Simulation summary

Crystal	Space group	Functional	Mean atomic volume [Å3/atom]
TaZr2TiSi4	Pmmm	DFT-PBE	16.7
Ni2Pt2GeSi3	Pm	DFT-PBE	14.2